First-principles data

formula	symmetry	theory	remark	ΔE$_{mix}$ vs. Amm2 Mg$_{2}$CdZnSe$_{4}$ and Amm2 Mg$_{2}$CdZnS$_{4}$ [meV atom⁻¹]
ordered Mg$_{0.5}$Cd$_{0.25}$Zn$_{0.25}$Se$_{0.25}$S$_{0.75}$	No. 6	r2SCAN+D3(BJ)-ATM	doubtful: it includes the strain energy of another functional's geometry	7.118
ordered Mg$_{0.5}$Cd$_{0.25}$Zn$_{0.25}$Se$_{0.75}$S$_{0.25}$	No. 38	HSE06	-	-3.695